Simulation summary

La₅CSe₄ (I4), tellurium incorporated on the selenium sublattice, 1/12 substitution; r2SCAN+SOC (remark: doubtful: it includes the strain energy of another functional's geometry); substitution energy: 1.15 eV
beta-Sr2SiO4 (P21/c), Be substituting for Si, 1 in 4; HSE06; substitution energy: 6.27 eV
MgCd5S2Se4 (R3), In substituting for Cd (next to 1 S and 3 Se), 1 in 10; r2SCAN; substitution energy: 1.11 eV
ordered CdS₀.₆Te₀.₄ (Cm), nitrogen incorporated on the sulfur sublattice (site 3 of 3), 1/9 substitution; HSE06 (remark: doubtful: it includes the strain energy of another functional's geometry); substitution energy: 4.31 eV
Mg3BN3 (P63/mmc), Pd substituting for B, 1 in 8; PBEsol; substitution energy: 5.29 eV
Ni₂CuAl₃ (P4/mmm), manganese incorporated on the copper sublattice, 1/4 substitution; PBEsol; substitution energy: 0.23 eV
cupric oxide (CuO) (P4₂/mmc), chromium incorporated on the copper sublattice, 1/16 substitution; BLYP (remark: doubtful: it includes the strain energy of another functional's geometry); substitution energy: -2.28 eV
copper germanium telluride (Cu₂GeTe₃) (Cm), platinum incorporated on the copper sublattice, 1/10 substitution; HSE06 (remark: doubtful: it includes the strain energy of another functional's geometry); substitution energy: 0.58 eV
RuRhZnSn (F4̄3m), aluminum incorporated on the zinc sublattice, 1/8 substitution; r2SCAN+D3(BJ) (remark: doubtful: it includes the strain energy of another functional's geometry); substitution energy: -1.23 eV
A15 Mo3Si (Pm-3n), W substituting for Si, 1 in 8; TM (remark: doubtful: it includes the strain energy of another functional's geometry); substitution energy: 2.67 eV
Sc4CNSe2 (P2/m), Ta substituting for Sc (next to 2 C and 1 N), 1 in 16; PET-OMat-S (machine-learned potential); substitution energy: 1.30 eV
V₅S₄ (I4/m), nickel incorporated on the vanadium sublattice (7-fold site), 1/15 substitution; r2SCAN; substitution energy: 1.26 eV
NiCuIn₃ (P3m1), germanium incorporated on the indium sublattice (next to 3 Cu, 6 In and 2 Ni), 1/18 substitution; PBEsol; substitution energy: 0.38 eV
indium niobate (InNbO₄) (P2/c), rhenium incorporated on the niobium sublattice, 1/4 substitution; r2SCAN+D3(BJ)-ATM; substitution energy: 5.13 eV
Cs₃CdBr₅ (I4/mcm), gallium incorporated on the cadmium sublattice, 1/4 substitution; HSE06; substitution energy: 1.36 eV
AgZn₂MnS₄ (I4̄2m), gallium incorporated on the zinc sublattice, 1/8 substitution; PBEsol; substitution energy: -0.31 eV
Ta₂Nb₂Mn (I4/mmm), tungsten incorporated on the tantalum sublattice, 1/10 substitution; mBEEF (remark: doubtful: it includes the strain energy of another functional's geometry); substitution energy: 0.33 eV
ordered Ga₀.₇₅Al₀.₂₅As (Pmm2), germanium incorporated on the gallium sublattice (site 2 of 2), 1/12 substitution; PBEsol (remark: doubtful); substitution energy: 1.37 eV
hexagonal pentaniobium trisilicide, cobalt incorporated on the silicon sublattice, 1/12 substitution; PET-OMat-S (machine-learned potential); substitution energy: 1.38 eV
V3MnGa2C2 (P3m1), Ti substituting for Mn, 1 in 4; PBEsol; substitution energy: -1.25 eV
SrLa₅In₄ (P4/mmm), gallium incorporated on the indium sublattice (site 2 of 2), 1/16 substitution; r2SCAN+rVV10; substitution energy: 0.10 eV
Ir3PtGe4 (Pm), As substituting for Ge (next to 4 Ir and 2 Pt), 1 in 16; r2SCAN+SOC (remark: doubtful: it includes the strain energy of another functional's geometry); substitution energy: 0.10 eV
Ag3BiSe4 (I-42m), Na substituting for Ag (site 1 of 2), 1 in 12; PET-OMat-S (machine-learned potential); substitution energy: -1.30 eV
B2 VRu (Pm-3m), Rh substituting for V, 1 in 16; r2SCAN; substitution energy: -0.22 eV